At the GFN1-xTB (tight binding) level, substitutional Bi on the Pt site in a sheet of Pt1 Se2 (dopant: Bi, 25%) shows a density of states within about 0.4 eV of the Fermi level of 0.366 states/eV per atom.

At the DFT-LDA level, substitutional Ni on the In site in Ag3 In1 O2 (space group R-3m) (1 of 4 replaced) shows a density of states within about 0.4 eV of the Fermi level of 0.245 states/eV per atom, a spin polarisation near the Fermi level of -53.94 %, a net spin moment of the cell of 0.667 μB and a largest spin moment on one atom of 0.600 μB.

At the DFT-LDA level, the neutral Si self-interstitial in Co4 Ni1 Si10 (space group P-1) (30-site supercell) shows a density of states within about 0.4 eV of the Fermi level of 0.229 states/eV per atom.

At the r²SCAN level, substitutional Mo on the vanadium site in Ge1 Hf2 Si1 V2 (space group P4mm) (1 of 8 replaced) shows a density of states within about 0.4 eV of the Fermi level of 0.396 states/eV per atom.

At the LAK level, PdNiP (space group P31m) shows a density of states within about 0.4 eV of the Fermi level of 0.488 states/eV per atom.

At the DFT-LDA level, substitutional Pb on the Ti site (site 2 of 2) in Ca1 S4 Ti2 (space group P2/m) (dopant: Pb, 25%) shows a density of states within about 0.4 eV of the Fermi level of 0.422 states/eV per atom.

At the GGA-PBE level, a neutral Ge-on-Si antisite in Ge1 Si1 W1 (space group Cmcm) (36-site supercell) shows a density of states within about 0.4 eV of the Fermi level of 0.203 states/eV per atom.

At the GGA-PBEsol level, a neutral vacant Sb site in Bi1 Nb6 Sb1 (space group Pm-3) (32-site supercell) (remark: doubtful) shows a density of states within about 0.4 eV of the Fermi level of 0.864 states/eV per atom.

At the GGA-PBEsol level, W2GeSi3 (space group Cmmm) shows a density of states within about 0.4 eV of the Fermi level of 0.161 states/eV per atom.

According to GGA-PBEsol, substitutional C on the B site (site 2 of 3) in B4 Th1 Ti1 (space group Cmmm) (dopant: C, 6.25%) has a density of states within about 0.4 eV of the Fermi level of 0.281 states/eV per atom.

At the DFT-LDA level, substitutional In on the Mg site (next to 10 Mg and 2 Sb) in Cu1 Mg6 Sb1 (space group Amm2) (dopant: In, 2.08%) shows a density of states within about 0.4 eV of the Fermi level of 0.367 states/eV per atom.

According to DFT-LDA, Al9 Nb2 Ti1 (space group C2/m) has a density of states within about 0.4 eV of the Fermi level of 0.271 states/eV per atom.

At the TPSS level, Al2 N1 P1 (space group R-3m) shows a density of states within about 0.4 eV of the Fermi level of 0.183 states/eV per atom.

According to rVV10, substitutional N on the O site (site 1 of 12) in O12 Re3 W1 (space group Pmm2) (dopant: N, 8.33%) (remark: doubtful: the average over energy may be far from the value at the Fermi level itself, and can even change the other way) has a density of states within about 0.4 eV of the Fermi level of 0.299 states/eV per atom.

At the GGA-PBE level, C1 N6 Ti7 (space group R-3m) shows a density of states within about 0.4 eV of the Fermi level of 0.381 states/eV per atom.

At the r²SCAN level, substitutional Fe on the Pt site in A15 Nb3Pt (dopant: Fe, 25%) shows a density of states within about 0.4 eV of the Fermi level of 0.829 states/eV per atom, a spin polarisation near the Fermi level of 8.50 %, a net spin moment of the cell of 1.376 μB and a largest spin moment on one atom of 2.458 μB.